DFT results

ZrSnS3Se (C2/m)
functional: GGA-PBEsol
calculated band gap: 0.00 eV

BaMg<sub>2</sub>Cu<sub>2</sub> (No. 139), [001] axis strained uniaxially by +1.5%
functional: HSE06 hybrid DFT
calculated band gap: 0.00 eV

Mo<sub>3</sub>S<sub>4</sub>Se<sub>2</sub> (No. 156)
functional: HSE06 hybrid DFT
calculated band gap: 0.00 eV

LiZrPdAl (No. 216)
functional: PBEsol+DMFT
calculated band gap: 0.72 eV

Ga2Sc2AlN5 (R3m), at 12 GPa
functional: TASK
calculated band gap: 1.53 eV

epsilon-Bi2O3 (Pccn)
functional: HSE06 hybrid DFT
calculated band gap: 3.20 eV
measured: Bi2O3 (δ): band gap = 2.75 eV (indirect)

ilmenite-type LiNbO3 (R-3), +0.5% biaxial strain in the (0001) plane
functional: DD-RSH-CAM
calculated band gap: 6.89 eV
measured: unstrained LiNbO3 (R3c): optical gap = 3.78 eV

Fe2P-type Pd<sub>2</sub>Ge
functional: HSE12s
calculated band gap: 0.00 eV